Simulation summary

Within r2SCAN+rVV10//rev-vdW-DF2, the decomposition of the BO adsorbate to B and O adatoms on iridium (111) (remark: not checked against measurements) is found to have a surface reaction energy ΔE, each adsorbate in its own cell of 0.87 eV.
Within RPBE//rev-vdW-DF2, AlH2Cl(ads) → AlHCl(ads) + H(ads) on Al-terminated γ-TiAl(110) (remark: this method puts whole depositions too far uphill; a bond is so stretched that an adsorbate may be little more than its pieces) is found to have a surface reaction energy ΔE, each adsorbate in its own cell of -0.29 eV.
Within r2SCAN+rVV10, the reaction In-O + H2O → In-OH + H-O of one molecule with one In-O bond in In2O3 (amorphous) (attack at the In of one InO6 unit, on a typical 2.23 Å bond whose leaving O is shared by 4 In at 101°, 103° and 114° to it) (remark: this method missed its lab check on reaction energies; a learned potential made the glass; other bonds change too; the search is unsure in glasses with a metal; includes a lasting rearrangement of the glass) is found to have an overall reaction energy from the free gas molecule and guest-free glass to the product (negative if downhill) of 0.39 eV.
the reaction OCHC(O)O* → CHC(O)O* + O* on Cu(111) was studied in RPBE//rev-vdW-DF2 (remark: not checked against measurements), where its surface reaction energy ΔE, each adsorbate in its own cell equals 1.55 eV.
Within HSE06-D3(BJ)//r2SCAN+rVV10, the reaction H2O(g) → OH* + H* (dissociative adsorption; OH goes to the Ga adatom and H to the N rest atom) at an adatom and the nearest rest atom (bare Ga and bare N) on clean GaN(000-1)-2×2 with Ga adatoms (1.05 nm² cell) (remark: not checked against measurements) is found to have a ΔE_rxn from the separated reactants to the product of -3.24 eV.
the reaction cyclo[CH2CHCHCHCHCH]* → C6H6* + H* on Si-terminated hexagonal MoSi2(10-11) was studied in RPBE//rev-vdW-DF2 (remark: not checked against measurements), where its surface reaction energy ΔE, each adsorbate in its own cell equals -0.81 eV.
Within r2SCAN+rVV10//rev-vdW-DF2, loss of the cyclo-CCHCHCHCH ligand from Mo(cyclo-CCHCHCHCH)(CH2CHCH2)(CO)2* to the Mo(111) surface, leaving Mo(CH2CHCH2)(CO)2* (remark: this method puts whole depositions too far uphill) is found to have a surface reaction energy ΔE, each adsorbate in its own cell of -1.05 eV.
Within rev-vdW-DF2//r2SCAN+rVV10, the reaction O-AlMe(OiPr)* → O-AlMe(OH)* + MeCH=CH2 (alkene elimination; following O-H* + AlMe2(OiPr) → O-AlMe(OiPr)* + CH4; the grafted Al is bonded to one O and one OH of the surface) on α-cristobalite SiO2(101) with 4.9 single silanols per nm² (1.63 nm² cell) (remark: not checked against measurements) is found to have a ΔE_rxn (separated products) of 1.42 eV, a reaction energy to separated products at the most favourable site found of 0.84 eV, a ΔE_rxn (adsorbed products, before desorption) of 0.91 eV and a product desorption energy of 0.50 eV.
chlorine transfer from adsorbed TaNCl3 to the N-terminated ε-TaN(10-11) surface to form adsorbed TaNCl2 was studied in r2SCAN+rVV10//rev-vdW-DF2 (remark: this method puts whole depositions too far uphill), where its surface reaction energy ΔE, each adsorbate in its own cell equals -0.79 eV.
Within r2SCAN+rVV10//rev-vdW-DF2, the surface reaction cyclo[CCHCH(O)CH2CH2CH](ads) → cyclo[CCCH2CH2CH(O)CH](ads) + H(ads) on W(110) (remark: not checked against measurements) is found to have a surface reaction energy ΔE, each adsorbate in its own cell of -1.08 eV.
the bond-breaking step that turns adsorbed TiH(NH2)F into adsorbed Ti(NH2)F plus hydrogen adatom on N/Ti-terminated TiN(100) was studied in optB88-vdW//rev-vdW-DF2 (remark: this method puts whole depositions too far uphill), where its surface reaction energy ΔE, each adsorbate in its own cell equals 0.76 eV.
The etch step (*Ge)SiF3 + *Ge-F → *Ge + *Ge + SiF4(g) (SiF4 leaving, with a neighbour's F; once the site has reacted with 2 F2; Ge in place of two of the site's Si neighbours) on (2×1) Si(100) with F on every dimer atom, one each (lateral cell area of 1.18 nm²) was studied in rev-vdW-DF2//r2SCAN+rVV10 (remark: r2SCAN+rVV10 missed its lab check on desorption), where its reaction energy including product desorption equals -0.44 eV and its E_des of the gaseous product equals 0.30 eV.
Within rev-vdW-DF2, the reaction SiClN(C(CH3)(NCH(CH3)2))(CH(CH3)2)* → SiN(C(CH3)(NCH(CH3)2))(CH(CH3)2)* + Cl* on Co/Si-terminated CoSi(100) (remark: not checked against measurements) is found to have a surface reaction energy ΔE, each adsorbate in its own cell of 0.17 eV.
Within optB88-vdW//rev-vdW-DF2, the splitting of surface-bound SiIOC(CH3)(CHC(CH3)(O)) into surface-bound SiOC(CH3)(CHC(CH3)(O)) and one I adatom on the CsCl-type RuSi(110) slab terminated by Ru and Si (remark: not checked against measurements) is found to have a surface reaction energy ΔE, each adsorbate in its own cell of 0.02 eV.
The etch step Cl(g) → Cl (on its neighbour Si), with the surface's Ge-Si parted (the first reaction of Cl• near the Ge-Si dimer bond of (*Si)2(*SiCl)GeCl) on Si0.5Ge0.5(100)-2×1 capped with one Cl per dimer atom (one Si at the site coordinated before the step to Cl at 2.04 Å and Ge at 2.38, 2.39 and 2.46 Å, 1.22 nm² simulation cell) was studied in r2SCAN+rVV10 (remark: not checked against measurements; a structure isn't fully relaxed; its electronic state is in doubt; one random arrangement of the alloy; without the halogen atom's spin-orbit coupling), where its ΔE from the separated reactants to the product equals -1.67 eV.
Within optB88-vdW//r2SCAN+rVV10, the reaction Hacac → acac* + H* (by O-H scission; Hacac = acetylacetone (enol)) on amorphous Al2O3 film surface with an areal OH density of 7.2/nm² (lateral cell area: 1.11 nm²) (remark: not checked against measurements; one patch of a glass that a learned potential made; the slab has a lower form) is found to have a reaction energy to the adsorbed products relative to the separated reactants (annealed surface) of -1.23 eV.